Task: estimate the r2SCAN+rVV10 result for the (10-11) surface plane of Hg3GeO2F6 in P-3m1, #164 (atoms: as cut).
Answer: ionisation potential from a semi-local functional 7.36 eV and electron affinity χ from a semilocal functional 5.10 eV

Q: What does r²SCAN give for the (010) surface plane of wolframite InTaO4 in P2/c, #13 (against: water)?
A: The ionisation potential from a semi-local functional is 7.25 eV and the electron affinity χ from a semilocal functional is 2.99 eV.

Task: estimate the r2SCAN+rVV10 result for the (211) surface of In2Ge2O7 in Fd-3m (atoms: as cut).
Answer: ionisation potential from a semi-local functional 6.90 eV and electron affinity χ from a semilocal functional 4.82 eV

Task: estimate the r2SCAN+rVV10 result for the (011) surface plane of Ge(TeO3)2 in P2_1/c, #14 (atoms: as cut).
Answer: ionisation potential from a semi-local functional 9.78 eV and electron affinity χ from a semilocal functional 5.39 eV